{"compound": "monoclinic lanthanum monosilicate", "method": "r2SCAN", "bulk over shear modulus": 1.82, "longitudinal sound speed [km/s]": 5.52, "transverse sound speed [km/s]": 3.11, "mean sound speed [km/s]": 3.46, "Debye temperature [K]": 420, "minimum lattice thermal conductivity [W/(m K)]": 1.1}
{"compound": "Ca2MnBr6", "space_group": "#12", "method": "r²SCAN+U+rVV10 shifted to the HSE06 gap", "refractive index at 589 nm (at 29° from a)": 1.84, "refractive index at 589 nm (at 41° from c)": 1.87, "refractive index at 589 nm (along b)": 1.88}
{"compound": "NiRhIr2", "space_group": "#25", "method": "r2SCAN", "largest spin moment within a sphere [μB]": 0.43}
{"compound": "YMnNi4", "space_group": "#65", "method": "r2SCAN", "log moment slope with log volume": 0.62, "hydrostatic bulk modulus [GPa]": 143}
{"compound": "Ca3Sn2N2", "space_group": "I4/mmm", "method": "r2SCAN", "interband ε2 (0.5 eV)": 38, "interband ε2 (0.75 eV)": 17, "interband ε2 (1 eV)": 13, "interband ε2 (1.25 eV)": 6.7, "interband ε2 (1.5 eV)": 4.0, "interband ε2 (2 eV)": 4.0}
{"compound": "CuZn5Ga", "space_group": "#15", "method": "r2SCAN", "states at the Fermi level [per eV per atom]": 0.21}
{"compound": "CaIrZn4", "space_group": "#51", "method": "r2SCAN", "elastic constant (C11) [GPa]": 91.5, "elastic constant (C12) [GPa]": 52.5, "elastic constant (C13) [GPa]": 57.6, "elastic constant (C22) [GPa]": 112, "elastic constant (C23) [GPa]": 44.0, "elastic constant (C33) [GPa]": 105}
{"compound": "barium tellurite (BaTeO3)", "space_group": "#14", "method": "r²SCAN shifted to the HSE06 gap", "refractive index at long wavelengths": 1.87, "electronic permittivity": 3.48, "refractive index at 589 nm": 1.90, "birefringence at long wavelengths": 0.115, "birefringence at 589 nm": 0.127, "Abbe number": 32}
{"compound": "Mg4AgIn7", "space_group": "#12", "method": "r2SCAN", "mean Bader basin volume (Mg) [Å³]": 8.3, "mean Bader basin volume (Ag) [Å³]": 25.1, "mean Bader basin volume (In) [Å³]": 30.9}
{"compound": "Mg5PtAu4", "space_group": "#123", "method": "r2SCAN", "interband ε2 (0.5 eV)": 60, "interband ε2 (0.75 eV)": 41, "interband ε2 (1 eV)": 31, "interband ε2 (1.25 eV)": 23, "interband ε2 (1.5 eV)": 26, "interband ε2 (2 eV)": 11}
{"compound": "Mn2SiO3(OH)2·H2O", "space_group": "#29", "method": "HSE06", "calculated band gap [eV]": 4.06}
{"compound": "ZrVO4", "space_group": "#88", "method": "r²SCAN+U", "gap slope with pressure [meV/GPa]": -10.0, "calculated gap slope with log volume [eV]": 2.09, "calculated least direct gap slope with log volume [eV]": 2.09, "log moment slope with log volume": 0.22, "hydrostatic bulk modulus [GPa]": 210}
{"compound": "orthorhombic germanium disulphide", "measured": "GeS2 (amorphous): optical gap = 3.07 eV", "method": "r2SCAN", "r2SCAN gap without the coupling [eV]": 2.74}
{"compound": "K2CaSnBr6", "space_group": "R3", "method": "r²SCAN+rVV10 shifted to the HSE06 gap", "onset of direct absorption at 1 per μm [eV]": 4.14, "calculated onset above band gap [eV]": 0.03, "onset of direct absorption at 10 per μm [eV]": 4.24, "direct absorption at 589 nm [per μm]": 0.00, "efficiency of an ideal solar cell 0.5 μm thick by direct absorption [%]": 0.0}
{"compound": "Rb2TlNpBr6", "space_group": "#14", "method": "r²SCAN+rVV10 shifted to the HSE06 gap", "refractive index at 589 nm (at 28° from a)": 1.78, "refractive index at 589 nm (at 59° from c)": 1.80, "refractive index at 589 nm (along b)": 1.82}
{"compound": "Rb2MgSn", "space_group": "Cmcm", "system": "119Sn Mössbauer spectrum", "method": "r2SCAN", "isomer shift against CaSnO3 or SnO2 (Sn) [mm/s]": 2.07, "quadrupole splitting (Sn) [mm/s]": -0.25, "field gradient Vzz (Sn) [×10²¹ V/m²]": 2.70, "field gradient's asymmetry (Sn)": 0.78}